Computed values

Compound	Symmetry	Functional	Density [g/cc]	Formation energy ΔE$_{cp}$ relative to the most competing phases [meV atom⁻¹]	Cohesive energy per atom [eV per atom]
ZnHfO3	R-3	DFT (r2SCAN)	8.41	114	6.09